* Ba2HfO4 [I4/mmm]: Boltzmann equation in r²SCAN Wigner coherence term as a fraction of the total lattice thermal conductivity at 300 K (r2SCAN, Boltzmann transport) 6.35 %, max/min LTC anisotropy at 300 K (DFT-r2SCAN + BTE) 1.41, minimum over directions of the r2SCAN lattice thermal conductivity (LTC) at 300 K 3.56 W/(m·K), average phonon broadening relative to mode frequency at 300 K from the BTE with the r2SCAN functional 3.11 %, r2SCAN BTE lattice thermal conductivity at 300 K, averaged over x, y and z 4.52 W/(m·K)
* La₂MgFeO₆ [C2/m, no. 12]: r2SCAN maximum local magnetic moment 3.09 Bohr magnetons, saturation magnetisation μ_0M_s 0.00 T
* telluronevskite (Bi₃TeSe₂): r²SCAN+D4 modulus of rigidity 17 GPa, Young's modulus E 44 GPa
* SrCa₂O₃ [P-3m1, no. 164]: DD-r²SCANH with spin-orbit coupling calculated energy band gap 6.36 eV
* Y3Au7Si4 [C2/m]: r2SCAN crystal density 11.18 g cm⁻³, decomposition energy ΔEd (compound minus competing phases) 27 meV atom⁻¹, energy of cohesion 4.56 eV/atom, D(EF) 0.28 per eV per atom
* Sc₂Se₃ [Fddd, no. 70]: r²SCAN+rVV10 B0 54 GPa
* delta-Pd2Al3 [P-3m1], (0001) surface: r²SCAN+rVV10 surface formation energy 1.79 J/m2
* Pt₅Ge(1 1 0) [C2/m, no. 12]: r2SCAN vacuum work function 5.18 eV
* HfO2 [Pca21]: r2SCAN electronic part of the relative permittivity at the r²SCAN level 4.70 [measured: HfO2 (phase not stated): electronic permittivity = 4 (from refractive index squared)]
* BiCu₃Se₄ [I-42m, no. 121]: r2SCAN (remark: without scattering by electrons; metallic, and in good metals electrons carry most of the heat; the lattice part leaves out scattering by electrons, so may be too high) electronic thermal conductivity from the Wiedemann–Franz law at 300 K 11.00 W/(m·K), lattice thermal conductivity along the a axis at 300 K from the Boltzmann transport equation with r2SCAN 2.67 W/(m·K), κL along b at 300 K (r2SCAN, phonon BTE) 2.67 W/(m·K), κL along c at 300 K (r2SCAN-BTE) 1.91 W/(m·K), lattice contribution to the thermal conductivity at 300 K (directional average, single isotope per element, r2SCAN + BTE) 2.43 W/(m·K), highest principal lattice thermal conductivity (LTC) at 300 K from an r2SCAN phonon BTE calculation 2.67 W/(m·K)
* Mo11Cr5 [Pm]: r²SCAN, from the optical spectrum free-carrier plasma frequency ωp 3.93 eV
* ScPtAl [P-62m]: r2SCAN formation energy per atom -1.20 eV/atom
* wurtzite-derived Zn₃WN₄: HSE06+D3 volume 12.0 A^3/atom
* Nd₆ErTe₈ [Fm-3m, no. 225]: r²SCAN+rVV10 (remark: 4f moments left out) net magnetization 0.00 μ_B/atom
* GaAlTe₃ [Cc, no. 9]: r2SCAN maximum over directions of the r2SCAN lattice thermal conductivity (LTC) at 300 K 4.96 W/(m·K)
* Cd₃SeS₂ [Imm2, no. 44]: DD-r²SCANH with spin-orbit coupling smallest vertical gap relative to the band gap Eg, both from DD-r2SCANH 0.00 eV
* LaPt₂B [P6₂22, no. 180]: phonons alone in r²SCAN, at 300 K mean free path of conduction electrons at 300 K with the r2SCAN meta-GGA 6.3 nm
* scheelite-type BaWO₄: r2SCAN low-frequency dielectric constant 8.7 [measured: static permittivity = 8.1 (scheelite, ceramic, at microwave frequency)]
* ordered Ga₀.₅Al₀.₅Sb [P-4m2, no. 115]: r2SCAN low-frequency dielectric constant 13.8
* SrY₂Cu₂O₆ [I4/mmm, no. 139]: Meep, on r²SCAN+U with the gap of HSE06 extinction ratio of the wire grid at 193 nm 9.3 dB, transmission of the wire grid at 193 nm 56 %
* VCrB₂ [Amm2, no. 38]: r2SCAN modulus of rigidity 237 GPa, Young's modulus E 564 GPa
* Co3Be2B [Cmmm]: r2SCAN crystal density 7.06 g cm⁻³, decomposition energy ΔEd (compound minus competing phases) 33 meV atom⁻¹, energy of cohesion 4.88 eV/atom, D(EF) 0.49 per eV per atom
* Ti₂CN [Imma, no. 74]: r2SCAN avg. imaginary dielectric constant from band-to-band transitions (800–2500 nm) 8.9, mean absorption cross section per unit volume of a small sphere in water at wavelengths from 700 to 1350 nm 13.2 μm² per μm³, mean absorption cross section per unit volume of a small sphere in water at wavelengths from 400 to 700 nm 14.1 μm² per μm³
* Ag₂ZnSiO₄ [Pc, no. 7]: ensemble Monte Carlo (on r²SCAN's valleys corrected by HSE06) maximum electron drift velocity 2.21 10⁷ cm/s, mean electron energy ⟨E⟩ (F = 100 kV/cm) 0.055 eV, mean electron velocity over the first 50 nm of travel (E = 100 kV/cm) 0.82 10⁷ cm/s, v_drift (electrons, F = 100 kV/cm) 0.86 10⁷ cm/s